Simulation summary

compound  symmetry  case  theory  result
NaMg4AlP4  P-3m1  gap: HSE06, wavelength: 589, thickness: 500  an independent-particle absorption spectrum (r2SCAN, shifted to HSE06's gap)  calculated height of the onset of absorption above the band gap 1.22 eV; refractive index at 589 nm 3.00; birefringence at 589 nm 0.073
Li2IrGa  F-43m  -  DFT-PBEsol  phonon-limited resistivity at 300 K along the best direction 6.75 μΩ cm; ratio of the highest to the lowest resistivity by direction 1.00; resistivity at 300 K of a square wire 8 nm wide 21.3 μΩ cm